{"compound": "the gas-phase reaction WCl5 + Si(CH3)(OSiH3)3 → W(CH3)Cl4 + SiCl(OSiH3)3", "system": "second reactant: a molecular model of a methyl; surface modeled: a low-k organosilicate", "method": "ωB97X-D3(BJ)", "activation entropy at 298 K and 1 bar (from separated reactants, doublet path) [J/(mol K)]": -209.4, "zero-point contribution to the activation enthalpy (from separated reactants, doublet path) [kJ/mol]": 5.3}
{"compound": "gas-phase ligand-exchange reaction TaI5 + SiH3N(CH3)2 → Ta(N(CH3)2)I4 + SiH3I", "method": "transition-state theory with Eckart tunneling on PW6B95-D3(BJ)//ωB97X-D3(BJ)", "remark": "not checked against measurements", "log10 of the rate constant in cm³ molecule⁻¹ s⁻¹ (100 °C, high-pressure limit)": -20.4, "log10 of the rate constant in cm³ molecule⁻¹ s⁻¹ (200 °C, high-pressure limit)": -19.6, "log10 of the rate constant in cm³ molecule⁻¹ s⁻¹ (300 °C, high-pressure limit)": -19.0, "log10 of the rate constant in cm³ molecule⁻¹ s⁻¹ (400 °C, high-pressure limit)": -18.6}
{"compound": "Ru substituting for Al at the Σ7 (321)[-111] symmetric tilt grain boundary in CsCl-type RuAl", "system": "1.0 solute atoms per nm²", "method": "RPBE", "remark": "not checked against measurements", "segregation energy from the same sort of site in bulk RuAl (negative if bound) (most stable site) [eV]": -0.52}
{"compound": "amorphous SiO2 with 4.1 OH per nm²", "system": "reaction O-H* + O-InMe2* → (O)2InMe* + CH4 (later ligand exchange; following O-H* + InMe3 → O-InMe2* + CH4; the grafted In is bonded to one O of the surface), 1.45 nm² cell", "method": "ωB97M-V//r2SCAN+rVV10", "remark": "r2SCAN+rVV10 missed its lab check on barriers; one patch of a glass that a learned potential made", "activation barrier [eV]": 1.21, "reverse barrier (from the adsorbed products) [eV]": 1.19}
{"compound": "Si(111) with a monolayer of H (one on each outermost Si atom)", "system": "etch step (*Si)3Si• + BCl3(g) → (*Si)3SiCl + BCl2(g) (the dangling bond taking Cl from BCl3), 1.15 nm² slab model", "method": "rev-vdW-DF2//r2SCAN+rVV10", "remark": "r2SCAN+rVV10 missed its lab check on barriers; semilocal DFT tends to lower or remove radicals' barriers", "transition-state energy (relative to the separated reactants) [eV]": 0.59, "reverse barrier (from the adsorbed products) [eV]": 0.03}
{"compound": "gas-phase reaction Li(dmap) + H2O → Li(OH) + Hdmap", "system": "dmap: 1-dimethylamino-2-propoxo", "method": "transition-state theory on CCSD(T)//PBE0-D3(BJ)", "remark": "not checked against measurements; the saddle lies below the separated products; the reactants first form a complex; the barrier from the reactants' complex may be much higher", "log10 of the rate per molecule in s⁻¹ under 100 Pa of the co-reactant (200 °C)": 2.4, "log10 of the rate per molecule in s⁻¹ under 100 Pa of the co-reactant (300 °C)": 3.2, "log10 of the rate per molecule in s⁻¹ under 100 Pa of the co-reactant (400 °C)": 3.8}
{"compound": "amorphous In-Ga-Zn oxide (In:Ga:Zn = 2:1:1)", "system": "O atom (neighbours Zn at 1.98 Å (which has 5 O), In at 2.07 Å (6 O), In at 2.08 Å (4 O); 2.6 Å from the defect) at an O vacancy holding one H (charge 0; as H on metal; the missing O was bonded to 3 In and 1 Zn; nearest metals Ga at 1.7 Å, In at 1.8 Å, In at 2.3 Å, Zn at 2.9 Å and In at 3.6 Å)", "method": "LAK on r2SCAN geometries", "remark": "not checked against measurements; a learned potential made the glass; this form is never the stable one in HSE06", "isotropic ¹⁷O hyperfine coupling [MHz]": -51.0, "principal ¹⁷O hyperfine value (smallest in size) [MHz]": -39.4, "principal ¹⁷O hyperfine value (middle in size) [MHz]": -40.0, "principal ¹⁷O hyperfine value (largest in size) [MHz]": -73.8}
{"compound": "tetragonal CuAl2", "space_group": "I4/mcm, No. 140", "system": "point defect Sn_Cu", "method": "DFT (r2SCAN)", "remark": "not checked against measurements", "solution energy (against bulk Sn and bulk Cu) [eV]": 2.24}
{"compound": "SiCl2F/TaSi2(10-12) (Si-terminated)", "method": "rev-vdW-DF2", "shortest bond from adsorbate Si to surface Ta [Å]": 2.63, "F-Si bond length within the adsorbate [Å]": 1.62, "Si-Cl bond length within the adsorbate [Å]": 2.11}
{"compound": "amorphous SiCN:H with a hydrogen content of 39 at.% (simulation cell Si36N22C28H54)", "system": "one CO molecule, at one supercell's bottleneck, with a closest O–H contact of 2.32 Å and its centre 2.1 Å from the nearest atom of the empty host", "method": "PBE0-D3(BJ) on r2SCAN+rVV10 geometries", "remark": "not checked against measurements; the glass is a bond-switching model; for the intact gas, which may also react with the glass", "barrier to permeation (highest point of the easiest path through the glass, relative to the free gas) [eV]": 0.05, "barrier to diffusion (highest point of the easiest path through the glass, relative to the lowest site) [eV]": 0.35}
{"compound": "SbCl5 (solid)", "system": "molecular crystal, space group C2221", "method": "rev-vdW-DF2", "remark": "this method missed its lab check on differences between like compounds; melting and decomposition are ignored; this functional's sublimation energies depend on the pseudopotentials", "log10 of the vapor pressure in Pa (-50 °C)": -0.7, "log10 of the vapor pressure in Pa (0 °C)": 1.7, "log10 of the vapor pressure in Pa (25 °C)": 2.7, "log10 of the vapor pressure in Pa (50 °C)": 3.4, "sublimation temperature at a vapor pressure of 1 Torr [K]": 283}
{"compound": "In-Ga-Zn oxide (amorphous, 3:1:1 metal atomic ratio)", "system": "O atom (bonded to 2 In and 2 Ga at 1.89 to 2.47 Å), quenched structure 4, no defects", "method": "DFT (r2SCAN)", "remark": "such values missed their lab check; a learned potential made the glass", "quadrupole coupling C_Q of ¹⁷O [MHz]": 3.61, "field-gradient asymmetry η": 0.25}